[evGW@r²SCAN] ordered Ba0.5Sr0.5O2 [C2/m]: theoretical VBM–CBM gap = 6.34 eV
[DFT-PBEsol] Ni4AuHf [F-43m]: theoretical VBM–CBM gap = 0.00 eV
[DFT-HSE06] AlCuSe2 [Fdd2]: theoretical VBM–CBM gap = 2.30 eV; vs experiment: AlCuSe2 (chalcopyrite, I-42d): band gap = 2.7 eV (298 K)
[HSE06+D3] Al3GaGe4Se4 [C2/m]: theoretical VBM–CBM gap = 1.20 eV
[DD-r²SCANH] InHgBr4 [P-1]: theoretical VBM–CBM gap = 4.07 eV
[DFT-HSE06] Ga2ZnSeTe3 [P1], P1 atomic arrangement with 42% mixed pairs: theoretical VBM–CBM gap = 1.65 eV
[LAK] Pb2NaYS4 [P2/m], constrained to the YNaSn2S4 lattice: theoretical VBM–CBM gap = 1.84 eV
[AK13] Cr2GaNaO8 [C2/m], (100) in-plane biaxial strain of +2.4%: theoretical VBM–CBM gap = 2.60 eV
[HSE12s] WV2ZrN2 [I-4m2]: theoretical VBM–CBM gap = 0.00 eV
[DFT-HSE06] ZnTa4In5 [P4/mmm], on the lattice of ZnZr4In5: theoretical VBM–CBM gap = 0.00 eV
[HSE03] SnIn2Pd4Ca [R-3m]: theoretical VBM–CBM gap = 0.00 eV
[DFT-HSE06] PtTi2Zr [Ama2], constrained to the Ti2VPt lattice: theoretical VBM–CBM gap = 0.00 eV
[DFT-HSE06] TiMnF6 [P-1]: theoretical VBM–CBM gap = 3.48 eV
[DFT (LDA)] TaTiSi [P-62m], on the lattice of TaMoSi: theoretical VBM–CBM gap = 0.00 eV
[DFT-HSE06] SnInNiPd [P4mm], -2.4% strain applied along the [001] axis: theoretical VBM–CBM gap = 0.00 eV
[M08-SO] TiPbO3 [R-3c]: theoretical VBM–CBM gap = 6.01 eV